Relaxed structures from a DFT study of N on O's site next to Zr on Sc's site in Sc2O3 (Ia-3)

They can include metastable forms, forms that only their symmetry keeps from distorting, and reference structures, such as a clean host or a free molecule. Many lattices were held, and may come from another functional. Learned potentials proposed many of the starting structures, and made any amorphous part.

A supercell with the defect (1 N, 47 O, 31 Sc and 1 Zr atoms, charge -2), relaxed in r2SCAN:
80
Lattice="0 9.8337 0 0 0 -9.8337 -9.8337 0 0" pbc="T T T"
Sc -4.879 0.005 -9.781
Sc -2.439 2.113 -9.824
Sc -7.372 2.817 -9.826
Sc -7.401 7.742 -9.825
O -6.294 1.315 -8.871
O -3.525 3.636 -8.898
O -8.446 6.203 -8.88
O -1.409 8.541 -8.902
O -0.944 1.398 -8.544
O -8.895 3.54 -8.537
O -1.297 5.85 -8.458
O -3.977 6.316 -8.548
O -5.829 8.462 -8.519
O -3.617 0.972 -8.409
O -6.204 3.999 -8.427
O -8.549 8.897 -8.413
Sc -4.927 2.468 -7.713
Sc -0.003 7.372 -7.724
Sc -7.023 0.01 -7.374
Sc -2.806 4.917 -7.385
Sc -2.12 9.823 -7.389
Sc -7.732 4.95 -7.345
Sc -0.01 2.466 -7.04
Sc -4.921 7.381 -7.025
O -8.567 0.962 -6.32
O -1.289 3.98 -6.311
O -6.2 5.862 -6.289
O -3.642 8.881 -6.301
O -5.881 1.398 -6.188
O -3.957 3.504 -6.214
O -8.935 6.297 -6.218
O -0.969 8.449 -6.228
O -1.424 1.3 -5.882
O -8.444 3.632 -5.854
O -3.518 6.19 -5.873
O -6.327 8.545 -5.922
Sc -0.062 0.016 -4.948
Sc -7.377 2.121 -4.926
Sc -2.461 2.798 -4.909
Sc -9.816 4.94 -4.924
Sc -4.915 4.889 -4.934
Sc -2.468 7.724 -4.925
Sc -7.254 7.092 -4.764
Sc -5.017 9.736 -4.812
O -8.606 8.511 -4.136
O -3.528 1.28 -3.955
O -6.311 3.62 -3.987
O -1.412 6.18 -3.993
O -8.884 1.34 -3.631
O -0.921 3.5 -3.629
O -5.743 6.168 -3.606
O -3.915 8.424 -3.623
O -6.202 1.033 -3.499
O -3.612 3.956 -3.537
O -8.519 5.843 -3.524
O -1.318 8.908 -3.544
Sc -4.898 2.467 -2.802
Sc -0.02 7.36 -2.819
Zr -7.683 9.606 -2.577
Sc -2.803 0.001 -2.453
Sc -7 4.92 -2.452
Sc -2.116 4.908 -2.455
Sc -5.078 7.503 -2.184
Sc -9.807 2.44 -2.095
O -1.284 0.951 -1.4
O -8.534 3.987 -1.386
O -3.618 5.818 -1.383
O -3.959 1.412 -1.267
O -5.851 3.536 -1.283
O -0.967 6.274 -1.303
N -8.873 8.413 -1.334
O -6.193 9.027 -1.238
O -8.432 1.325 -0.913
O -1.369 3.616 -0.933
O -6.313 6.232 -0.937
O -3.534 8.555 -0.942
Sc -9.793 9.799 -0.052
Sc -9.825 4.93 -0.008
Sc -4.91 4.95 -0.02
Sc -2.482 7.019 -0.036

A supercell with the defect (1 N, 47 O, 31 Sc and 1 Zr atoms, charge -2), relaxed in HSE06:
80
Lattice="0 9.8337 0 0 0 -9.8337 -9.8337 0 0" pbc="T T T"
Sc -4.88 0.007 -9.78
Sc -2.44 2.115 -9.826
Sc -7.373 2.819 -9.825
Sc -7.403 7.742 -9.827
O -6.293 1.317 -8.865
O -3.525 3.635 -8.893
O -8.448 6.205 -8.878
O -1.411 8.541 -8.899
O -0.949 1.398 -8.542
O -8.894 3.544 -8.536
O -1.298 5.853 -8.461
O -3.975 6.314 -8.547
O -5.833 8.464 -8.516
O -3.617 0.974 -8.412
O -6.204 3.997 -8.427
O -8.549 8.895 -8.416
Sc -4.926 2.469 -7.712
Sc -0.005 7.372 -7.724
Sc -7.025 0.009 -7.373
Sc -2.804 4.917 -7.385
Sc -2.12 9.824 -7.389
Sc -7.732 4.953 -7.344
Sc -0.008 2.466 -7.041
Sc -4.922 7.38 -7.026
O -8.566 0.965 -6.318
O -1.29 3.975 -6.31
O -6.199 5.865 -6.284
O -3.642 8.877 -6.301
O -5.882 1.396 -6.186
O -3.954 3.506 -6.215
O -8.941 6.289 -6.225
O -0.972 8.452 -6.229
O -1.42 1.3 -5.883
O -8.444 3.629 -5.856
O -3.518 6.19 -5.877
O -6.324 8.547 -5.922
Sc -0.062 0.017 -4.946
Sc -7.377 2.12 -4.923
Sc -2.459 2.796 -4.91
Sc -9.815 4.939 -4.925
Sc -4.914 4.887 -4.935
Sc -2.467 7.722 -4.926
Sc -5.015 9.738 -4.815
Sc -7.247 7.106 -4.748
O -8.611 8.514 -4.133
O -3.53 1.279 -3.953
O -6.309 3.616 -3.983
O -1.408 6.18 -3.992
O -8.878 1.336 -3.629
O -0.922 3.5 -3.629
O -5.743 6.16 -3.607
O -3.914 8.426 -3.628
O -6.2 1.029 -3.501
O -3.611 3.95 -3.54
O -8.516 5.846 -3.528
O -1.321 8.904 -3.547
Sc -4.899 2.465 -2.801
Sc -0.018 7.36 -2.817
Zr -7.675 9.593 -2.577
Sc -7.001 4.92 -2.452
Sc -2.116 4.907 -2.454
Sc -2.802 9.832 -2.453
Sc -5.095 7.511 -2.198
Sc -9.805 2.438 -2.094
O -1.286 0.953 -1.398
O -8.534 3.987 -1.384
O -3.611 5.812 -1.375
O -3.958 1.411 -1.267
O -5.852 3.54 -1.283
O -0.968 6.272 -1.304
N -8.869 8.42 -1.338
O -6.193 9.027 -1.232
O -8.44 1.332 -0.906
O -1.367 3.614 -0.936
O -6.31 6.235 -0.942
O -3.539 8.556 -0.946
Sc -9.793 9.803 -0.053
Sc -9.826 4.931 -0.008
Sc -4.908 4.951 -0.02
Sc -2.484 7.02 -0.038

A supercell with the defect (1 N, 47 O, 31 Sc and 1 Zr atoms, charge -2), relaxed in PBEsol:
80
Lattice="0 9.8337 0 0 0 -9.8337 -9.8337 0 0" pbc="T T T"
Sc -4.88 0.003 -9.782
Sc -2.441 2.108 -9.824
Sc -7.371 2.824 -9.826
Sc -7.404 7.748 -9.829
O -6.292 1.315 -8.87
O -3.526 3.635 -8.895
O -8.449 6.205 -8.881
O -1.408 8.541 -8.9
O -0.948 1.396 -8.543
O -8.894 3.543 -8.538
O -1.297 5.851 -8.461
O -3.974 6.312 -8.548
O -5.83 8.463 -8.519
O -3.618 0.973 -8.412
O -6.204 3.997 -8.43
O -8.548 8.897 -8.419
Sc -4.928 2.468 -7.718
Sc -0.004 7.373 -7.732
Sc -7.017 0.009 -7.374
Sc -2.811 4.916 -7.384
Sc -2.116 9.823 -7.388
Sc -7.738 4.95 -7.347
Sc -0.009 2.464 -7.035
Sc -4.92 7.381 -7.021
O -8.567 0.964 -6.316
O -1.29 3.976 -6.309
O -6.202 5.864 -6.285
O -3.641 8.877 -6.3
O -5.882 1.395 -6.188
O -3.956 3.506 -6.214
O -8.938 6.293 -6.224
O -0.967 8.452 -6.228
O -1.42 1.299 -5.882
O -8.445 3.631 -5.858
O -3.52 6.189 -5.876
O -6.324 8.543 -5.921
Sc -0.06 0.015 -4.947
Sc -7.375 2.116 -4.927
Sc -2.461 2.802 -4.909
Sc -9.817 4.939 -4.928
Sc -4.917 4.89 -4.934
Sc -2.469 7.73 -4.926
Sc -7.254 7.082 -4.766
Sc -5.022 9.732 -4.808
O -8.599 8.511 -4.126
O -3.529 1.281 -3.951
O -6.309 3.621 -3.986
O -1.408 6.181 -3.994
O -8.881 1.34 -3.628
O -0.922 3.503 -3.628
O -5.747 6.173 -3.603
O -3.914 8.427 -3.622
O -6.204 1.031 -3.502
O -3.612 3.956 -3.541
O -8.516 5.841 -3.533
O -1.316 8.906 -3.546
Sc -4.898 2.466 -2.809
Sc -0.016 7.358 -2.827
Zr -7.7 9.617 -2.568
Sc -2.807 0.001 -2.453
Sc -6.995 4.924 -2.451
Sc -2.109 4.908 -2.456
Sc -5.077 7.503 -2.174
Sc -9.809 2.443 -2.089
O -1.285 0.954 -1.396
O -8.534 3.988 -1.384
O -3.614 5.815 -1.38
O -3.959 1.407 -1.267
O -5.851 3.541 -1.285
O -0.966 6.273 -1.305
N -8.878 8.42 -1.334
O -6.2 9.025 -1.242
O -8.433 1.325 -0.914
O -1.368 3.615 -0.935
O -6.306 6.236 -0.937
O -3.539 8.551 -0.945
Sc -9.794 9.802 -0.051
Sc -9.825 4.93 -0.008
Sc -4.906 4.948 -0.021
Sc -2.482 7.013 -0.036

A supercell with the defect (1 N, 47 O, 31 Sc and 1 Zr atoms, charge -2), relaxed in RPBE:
80
Lattice="0 9.8337 0 0 0 -9.8337 -9.8337 0 0" pbc="T T T"
Sc -4.876 0.005 -9.776
Sc -2.439 2.114 -9.824
Sc -7.371 2.817 -9.827
Sc -7.403 7.745 -9.827
O -6.303 1.312 -8.871
O -3.516 3.641 -8.902
O -8.438 6.202 -8.884
O -1.418 8.544 -8.908
O -0.94 1.404 -8.55
O -3.979 6.324 -8.552
O -8.898 3.533 -8.544
O -1.291 5.847 -8.45
O -5.828 8.453 -8.522
O -3.621 0.973 -8.399
O -6.199 4.004 -8.42
O -8.554 8.903 -8.409
Sc -4.929 2.469 -7.712
Sc -0.002 7.372 -7.724
Sc -7.024 0.011 -7.373
Sc -2.804 4.916 -7.386
Sc -2.121 9.821 -7.39
Sc -7.731 4.951 -7.346
Sc -0.009 2.465 -7.043
Sc -4.921 7.38 -7.025
O -8.571 0.96 -6.327
O -1.284 3.982 -6.319
O -6.195 5.857 -6.295
O -3.648 8.884 -6.308
O -5.875 1.403 -6.181
O -3.957 3.495 -6.21
O -8.932 6.308 -6.214
O -0.966 8.441 -6.225
O -1.433 1.296 -5.882
O -8.434 3.635 -5.854
O -3.509 6.185 -5.872
O -6.339 8.544 -5.919
Sc -0.066 0.02 -4.947
Sc -7.377 2.12 -4.925
Sc -2.46 2.796 -4.908
Sc -9.815 4.94 -4.926
Sc -4.915 4.885 -4.937
Sc -2.468 7.723 -4.927
Sc -7.251 7.087 -4.76
Sc -5.025 9.729 -4.805
O -8.6 8.512 -4.142
O -3.523 1.274 -3.959
O -6.32 3.623 -3.989
O -1.419 6.175 -3.999
O -8.888 1.349 -3.634
O -0.914 3.492 -3.634
O -5.735 6.173 -3.606
O -3.916 8.413 -3.624
O -6.203 1.028 -3.486
O -3.614 3.957 -3.53
O -8.521 5.836 -3.518
O -1.314 8.909 -3.534
Sc -4.897 2.465 -2.801
Sc -0.018 7.358 -2.821
Zr -7.693 9.607 -2.574
Sc -2.804 0.001 -2.452
Sc -6.999 4.921 -2.45
Sc -2.116 4.91 -2.456
Sc -5.082 7.505 -2.179
Sc -9.806 2.442 -2.096
O -1.281 0.95 -1.409
O -8.538 3.99 -1.395
O -3.625 5.822 -1.397
O -3.963 1.42 -1.261
O -5.846 3.531 -1.279
O -0.963 6.284 -1.3
N -8.879 8.408 -1.332
O -6.194 9.038 -1.244
O -8.42 1.317 -0.916
O -1.378 3.622 -0.932
O -6.32 6.231 -0.932
O -3.529 8.559 -0.938
Sc -9.793 9.799 -0.056
Sc -9.824 4.931 -0.009
Sc -4.908 4.951 -0.021
Sc -2.483 7.02 -0.038
